formula  space group  system  theory  remark  result
As$_2$CsGd$_2$Ru$_6$Si$_4$  I4/mmm  -  r2SCAN  -  mean atomic volume 19.4 A^3/atom
Cu$_2$MgNi$_3$  R3m  -  r2SCAN  -  modulus of elasticity in shear 67 GPa; modulus of elasticity in tension 175 GPa
BBe$_4$NO$_4$  R3m  Li substituting for Be  the study of a defect (r2SCAN, against HSE06's band edges, with one trapped carrier's self-interaction removed)  -  formation energy of the defect with the Fermi level at mid-gap, under growth conditions that favour it -0.66 eV
Hf$_{16}$O$_{48}$RuZn$_{15}$  P1  (101) face  r2SCAN  may be polar  specific surface energy 1.65 J/m^2
Ruddlesden-Popper HfO$_4$Sr$_2$  I4/mmm  -  r2SCAN  -  theoretical electronic band gap 4.28 eV
ordered Cs$_{0.5}$Na$_{0.5}$ScIr$_5$Ge$_2$  P4/mmm  -  r2SCAN  -  mean atomic volume 18.5 A^3/atom
ε-NbN  P63/mmc  (20-21) surface  r2SCAN  -  specific surface energy 1.56 J/m^2
Al$_2$GeO$_5$  C2/c  -  HSE06  -  theoretical lowest direct bandgap 6.28 eV; theoretical band gap with SOC 6.26 eV; calculated density 4.78 g/cm³; energy relative to competing phases 33 meV/atom
Cu$_8$Ge$_3$Ni  P6$_3$  -  r2SCAN  -  mean atomic volume 12.8 A^3/atom
YIr2O6  P-31m  -  r2SCAN  -  total magnetic moment per atom 0.00 μB/atom
CeO$_6$Te$_2$  P2$_1$/c  (010) face  r2SCAN  -  specific surface energy 0.54 J/m^2
NiOs$_3$Rh$_2$Ta$_2$  P-4m2  -  r2SCAN  -  calculated density 17.36 g/cm³; E$_{coh}$ 7.32 eV per atom; electronic density of states at the Fermi level N(E$_F$) 0.726 per eV per atom
Ba2HoBiO6  R-3  -  HSE06  4f levels left out  theoretical electronic band gap 3.72 eV
Be9Sc2N8  P63/mmc  -  r2SCAN  -  modulus of elasticity in shear 179 GPa; modulus of elasticity in tension 420 GPa
Ba2FeS4  Pnma  -  HSE06+D3  -  theoretical electronic band gap 0.25 eV
BaIn$_2$S$_4$Se$_2$Si  Fdd2  -  HSE06+D3  -  mean atomic volume 29.7 A^3/atom